| formula | space group | method | remark | maximum magnetic moment on an individual atom [μ_B] | magnetization [T] | modulus of the electron spin polarization P(EF) [%] | ferromagnetic stabilization energy relative to the lowest competing magnetic order [meV per magnetic atom] |
|---|---|---|---|---|---|---|---|
| Cu6InO8Cl | Fm-3m | DFT-r2SCAN | - | 0.46 | 0.25 | 86 | 4 |
| tetragonal copper chloride (Cu3Cl4) | I-42m | r2SCAN+rVV10 | the magnetic order is undecided | 0.25 | 0.08 | 81 | 3.6 |